First-principles data

We ran DFT-PBE on TaAlN (space group P4/nmm) and found that its N(E) within ~0.2 eV of E$_{F}$ is 0.354 states/eV per atom.

We ran DFT-PBE on Ti2ZrC3 (space group P-3m1) and found that its N(E) within ~0.2 eV of E$_{F}$ is 0.153 states/eV per atom.